Simulation summary

## Si4O5N2/Si(001) stack, Si atom (bonded to 4 Si at 2.33 to 2.47 Å; 4.1 Å from the defect's centre; 5.2 Å into the Si from the interface) at interstitial H (charge -1; 7.4 Å into the Si from the interface) in a stack
r2SCAN ΔSCF on HSE06 geometries results
remark: atoms' shifts narrowly missed their lab check; one small model of the interface; the frozen core made Si's shifts 12% too large in test molecules
E_B(Si 2p, with defect) − E_B(Si 2p, same atom without defect): -0.71 eV

## SiO2 on 4H-SiC(11-20), Si atom (bonded to 2 O at 1.64 to 1.68 Å, 1 C at 1.94 Å and 1 Si at 2.52 Å; 1.5 Å from the defect's centre; 0.9 Å into the amorphous SiO2 from the interface) at an O vacancy (charge 0; 2.2 Å into the amorphous SiO2 from the interface) in a stack
r2SCAN ΔSCF on HSE06 geometries results
remark: atoms' shifts narrowly missed their lab check; one small model of the interface; the frozen core made Si's shifts 12% too large in test molecules
E_B(Si 2p, with defect) − E_B(Si 2p, same atom without defect): -0.47 eV